Formula & System & Theory & Remark & Position of the +2/0 charge transition level relative to the valence-band maximum of 4H-SiC [eV] \\
\hline
P_Si + H near the 4H-SiC/SiO$_2$ interface (polar faces) & d = 5.8 Å into 4H-SiC, interface 1: SiO$_2$/Si-face 4H-SiC(0001) & HISS & one site in one model; the passivant doesn't stay bonded at the defect; the same calculation in HSE06 missed its lab check & 1.72 \\